Crystal, System, Method, Remark, Shift in Hf 4f core-electron binding energy (CEBE) on going from HfF4 gas (vacuum-level zero) to the solid (Fermi-level zero) [eV]
m-HfO2(010) between Pt(111) electrodes, Hf atom (bonded to 6 O at 1.98 to 2.69 Å and 1 F at 2.13 Å; bonded to the added F; 3.0 Å into the monoclinic HfO2(010) from the electrode's outer plane) at interstitial F (1.9 Å into the monoclinic HfO2(010) from the electrode's outer plane) in a stack, PBEsol ΔSCF on r²SCAN geometries, atoms' shifts narrowly missed their lab check; one small model of the interface; the oxide's binding energies are probably too high, -9.03
W(001)/orthorhombic Hf0.5Zr0.5O2/W(001) stack, Hf atom (bonded to 4 O at 2.08 to 2.29 Å and 2 W at 3.04 to 3.12 Å; 2.2 Å from the defect's centre; 2.4 Å into the orthorhombic Hf0.5Zr0.5O2 from the electrode's outer plane that the polarization points towards) at an O vacancy (2.0 Å into the orthorhombic Hf0.5Zr0.5O2 from the electrode's outer plane that the polarization points towards) in a stack, r²SCAN ΔSCF, "atoms' shifts narrowly missed their lab check; one small model of the interface; a final state screened by an electron from the metal, up to 1 eV under the poorly screened one; the oxide's binding energies are probably too high", -9.43
"MIM structure with a monoclinic HfO2(010) dielectric, TiN(001) electrodes and 7.5 × 10¹⁴ cm⁻² of excess O", Hf atom (bonded to 6 O at 2.02 to 2.19 Å; 2.0 Å from the defect's centre; 3.4 Å into the monoclinic HfO2(010) from the electrode's outer plane) at an O vacancy (4.1 Å into the monoclinic HfO2(010) from the electrode's outer plane) in a stack, r²SCAN ΔSCF, atoms' shifts narrowly missed their lab check; one small model of the interface; includes a wider rearrangement of the stack; atoms move off their sites; the defect has rebonded away from its first site; a lower structure may be missing; the oxide's binding energies are probably too high, -8.51
W(110)/m-HfO2(010)/W(110) stack with 5.6 extra O atoms per nm², Hf atom (bonded to 6 O at 2.02 to 2.34 Å and 1 C at 2.23 Å; bonded to the added C; 3.1 Å into the monoclinic HfO2(010) from the electrode's outer plane) at C on O's site (1.5 Å outside the electrode's outer plane) in a stack, LAK ΔSCF on r²SCAN geometries, atoms' shifts narrowly missed their lab check; one small model of the interface; the oxide's binding energies are probably too high, -8.71
Mo(110)/m-HfO2(010)/Mo(110) stack with 5.6 extra O atoms per nm², Hf atom (bonded to 7 O at 1.98 to 2.31 Å; bonded to the added O; 2.7 Å into the monoclinic HfO2(010) from the electrode's outer plane) at interstitial O (1.5 Å outside the electrode's outer plane) in a stack, LAK ΔSCF on r²SCAN geometries, atoms' shifts narrowly missed their lab check; one small model of the interface; the oxide's binding energies are probably too high, -8.91